Simulation summary

HSE06 on r2SCAN geometries predicts that a Ga atom (bonded to 4 O; 3.51 Å from the defect) at interstitial H (charge -1; as a hydroxyl; nearest metals Ga at 2.4 Å, In at 2.5 Å, Zn at 2.6 Å, In at 2.6 Å and Ga at 3.5 Å) in a-InGaZnO₄ (cooling rate 3 K/ps) (remark: such values missed their lab check; a learned potential made the glass; metals trap two of the electrons, and in HSE06 such forms are almost never as stable as charge +1; includes a lasting rearrangement of the glass) has a quadrupole coupling C_Q of ⁷¹Ga of -16.1 MHz.